oxygen vacancy near the a-SiO2/a-InGaZnO4 interface, d = 5.6 Å from interface 2 into a-SiO2, local coordination 2 × Si by r2SCAN (remark: one site in one model; one charge is only metastable; not converged with the cell's size; the same calculation in HSE06 missed its lab check) => +2/+1 trap level above the valence band edge of amorphous InGaZnO4 2.81 eV